[r2SCAN+SOC] Ta5Cu4Ge4 (I4/m), (101)-oriented surface, thickness t = 3.4 Å: electronic DOS in a window of about ±0.2 eV centered on the Fermi energy = 0.730 states/eV per atom
[PBEsol] Nb4W3, (0001) surface slab, slab thickness ca. 13 Å, Miller indices {111} in the underlying cubic lattice, Cr substitution at the outermost W positions (remark: doubtful): electronic DOS in a window of about ±0.2 eV centered on the Fermi energy = 0.918 states/eV per atom
[r2SCAN] Ta2Co3Au2 (R-3m), (0001)-oriented surface, thickness t = 13.3 Å (remark: doubtful): electronic DOS in a window of about ±0.2 eV centered on the Fermi energy = 0.525 states/eV per atom, spin polarization ratio near the Fermi energy = -43.91 %, maximum local spin moment = 1.747 μ_B
[PBEsol] LaNi2GeN (Cmcm), (100) surface, 3.7 Å film: electronic DOS in a window of about ±0.2 eV centered on the Fermi energy = 0.581 states/eV per atom